{"formula": "BiSn5Mg6", "sg": "No. 12", "case": "V_Sn⁰ defect (site 1 of 3), supercell size: 24 atoms", "xc": "r²SCAN", "mean outward relaxation of the nearest neighbours around the defect [Å]": -0.026, "largest atomic shift in the host crystal [Å]": 0.235}
{"formula": "In2Ni9Sb", "sg": "No. 123", "case": "V_Ni⁰ defect (site 4 of 4), supercell size: 48 atoms", "xc": "r²SCAN", "mean outward relaxation of the nearest neighbours around the defect [Å]": -0.011, "largest atomic shift in the host crystal [Å]": 0.118}
{"formula": "W2ReO9", "sg": "Cmmm", "case": "neutral O vacancy (site 2 of 4), 24-atom cell", "xc": "r²SCAN", "mean outward relaxation of the nearest neighbours around the defect [Å]": 0.179, "largest atomic shift in the host crystal [Å]": 0.358}
{"formula": "AlZnPdBa", "sg": "No. 160", "case": "Pd_Zn⁰ defect, supercell size: 32 atoms", "xc": "r²SCAN", "mean outward relaxation of the nearest neighbours around the defect [Å]": 0.023, "largest atomic shift in the host crystal [Å]": 0.273}
{"formula": "AlW6Ta", "sg": "No. 123", "case": "W_Ta⁰ defect, supercell size: 32 atoms", "xc": "r²SCAN", "mean outward relaxation of the nearest neighbours around the defect [Å]": -0.019, "largest atomic shift in the host crystal [Å]": 0.019}
{"formula": "AlGaIn2Sb4", "sg": "No. 6", "case": "V_In⁰ defect (site 3 of 4), supercell size: 32 atoms", "xc": "r²SCAN", "mean outward relaxation of the nearest neighbours around the defect [Å]": -0.274, "largest atomic shift in the host crystal [Å]": 0.365}
{"formula": "Zr4P3S", "sg": "No. 166", "case": "V_P⁰ defect (site 2 of 2), supercell size: 32 atoms", "xc": "r²SCAN", "mean outward relaxation of the nearest neighbours around the defect [Å]": 0.159, "largest atomic shift in the host crystal [Å]": 0.202}
{"formula": "ordered Ga0.5Al0.5Bi", "sg": "No. 160", "case": "V_Bi⁰ defect (next to 3 Al and 1 Ga), supercell size: 28 atoms", "xc": "r²SCAN", "mean outward relaxation of the nearest neighbours around the defect [Å]": -0.842, "largest atomic shift in the host crystal [Å]": 3.051}
{"formula": "InAl3N3P", "sg": "Pm", "case": "neutral Al vacancy (site 1 of 3), 32-atom cell", "xc": "r²SCAN", "mean outward relaxation of the nearest neighbours around the defect [Å]": 0.405, "largest atomic shift in the host crystal [Å]": 0.410}
{"formula": "In2GaN3", "sg": "R3", "case": "neutral Ga vacancy (site 2 of 2), 24-atom cell", "xc": "r²SCAN", "mean outward relaxation of the nearest neighbours around the defect [Å]": 0.535, "largest atomic shift in the host crystal [Å]": 0.910}
{"formula": "PdGeTe", "sg": "No. 198", "case": "Ge_Pd⁰ defect, supercell size: 24 atoms", "xc": "r²SCAN", "mean outward relaxation of the nearest neighbours around the defect [Å]": 0.093, "largest atomic shift in the host crystal [Å]": 0.164}
{"formula": "Sn4MgTe5", "sg": "No. 12", "case": "V_Sn⁰ defect (site 1 of 2), supercell size: 30 atoms", "xc": "r²SCAN", "mean outward relaxation of the nearest neighbours around the defect [Å]": 0.019, "largest atomic shift in the host crystal [Å]": 0.159}
{"formula": "Mg3Cu8Zn", "sg": "Cm", "case": "neutral Zn-on-Cu antisite (site 2 of 6), 36-atom cell", "xc": "r²SCAN", "mean outward relaxation of the nearest neighbours around the defect [Å]": 0.007, "largest atomic shift in the host crystal [Å]": 0.029}
{"formula": "NiCo4Fe5", "sg": "No. 83", "case": "Ni_Co⁰ defect, supercell size: 30 atoms", "xc": "PBEsol", "mean outward relaxation of the nearest neighbours around the defect [Å]": 0.022, "largest atomic shift in the host crystal [Å]": 0.094}
{"formula": "Cs2AsTe3", "sg": "No. 14", "case": "V_As⁰ defect, supercell size: 24 atoms", "xc": "r²SCAN", "mean outward relaxation of the nearest neighbours around the defect [Å]": -0.312, "largest atomic shift in the host crystal [Å]": 1.171}
{"formula": "Mg3GeSi4N8", "sg": "No. 5", "case": "V_Si⁰ defect (site 2 of 3), supercell size: 32 atoms", "xc": "r²SCAN", "mean outward relaxation of the nearest neighbours around the defect [Å]": 0.315, "largest atomic shift in the host crystal [Å]": 0.514}
{"formula": "Ge5S2Se2Te", "sg": "No. 8", "case": "V_Ge⁰ defect (site 5 of 5), supercell size: 30 atoms", "xc": "PBEsol", "mean outward relaxation of the nearest neighbours around the defect [Å]": 0.228, "largest atomic shift in the host crystal [Å]": 0.235}
{"formula": "TaZrHfSi6", "sg": "No. 3", "case": "V_Hf⁰ defect, supercell size: 36 atoms", "xc": "r²SCAN", "mean outward relaxation of the nearest neighbours around the defect [Å]": -0.029, "largest atomic shift in the host crystal [Å]": 0.149}
{"formula": "Al3N2P", "sg": "No. 8", "case": "V_P⁰ defect (site 1 of 2), supercell size: 36 atoms", "xc": "r²SCAN", "mean outward relaxation of the nearest neighbours around the defect [Å]": -0.224, "largest atomic shift in the host crystal [Å]": 0.308}
{"formula": "RuNb15", "sg": "No. 221", "case": "V_Nb⁰ defect (site 2 of 4), supercell size: 32 atoms", "xc": "r²SCAN", "mean outward relaxation of the nearest neighbours around the defect [Å]": -0.100, "largest atomic shift in the host crystal [Å]": 0.101}
{"formula": "Ru3Te8", "sg": "R-3", "case": "neutral Ru-on-Te antisite (3-fold site), 33-atom cell", "xc": "r²SCAN", "mean outward relaxation of the nearest neighbours around the defect [Å]": -0.297, "largest atomic shift in the host crystal [Å]": 0.432}
{"formula": "La2MnPt3As4", "sg": "P-4m2", "case": "neutral Pt-on-As antisite (site 3 of 3), 30-atom cell", "xc": "r²SCAN", "remark": "not the ground state", "mean outward relaxation of the nearest neighbours around the defect [Å]": 0.148, "largest atomic shift in the host crystal [Å]": 0.289}
{"formula": "Hf8C3N3", "sg": "No. 2", "case": "V_C⁰ defect (site 1 of 2), supercell size: 28 atoms", "xc": "r²SCAN", "mean outward relaxation of the nearest neighbours around the defect [Å]": 0.071, "largest atomic shift in the host crystal [Å]": 0.119}
{"formula": "Ta2NbWRu2", "sg": "Cmmm", "case": "neutral Ta vacancy, 24-atom cell", "xc": "r²SCAN", "mean outward relaxation of the nearest neighbours around the defect [Å]": 0.030, "largest atomic shift in the host crystal [Å]": 0.124}